First-principles data

| Compound | Space group | Theory | Clamped-ion dielectric permittivity ε(∞) | RI | Δn | Optical reflectivity at photon energies below E$_{g}$ | Electronic contribution to the polarizability [Å³ per formula unit] |
|---|---|---|---|---|---|---|---|
| C$_{4}$H$_{20}$MnN$_{2}$O$_{10}$S$_{2}$ | P$\bar{1}$ | HSE06 | 2.49 | 1.58 | 0.052 | 0.050 | 25.9 |